1. BrCd₂ClF₄Rb₂ (space group I4mm), under 1 GPa pressure: HSE06+BSE refractive index at 589 nm with excitons 1.736
2. strontium stannate (space group Cmcm), +1.6% [100] uniaxial strain, lateral dimensions fixed: HSE06+BSE refractive index at 589 nm with excitons 2.074
3. HfO₄Sn (space group C2/c), +1.5% biaxial strain parallel to (100): HSE06+BSE refractive index at 589 nm with excitons 2.209
4. O₆SiSnZn₂ (space group R3): HSE06+BSE refractive index at 589 nm with excitons 2.002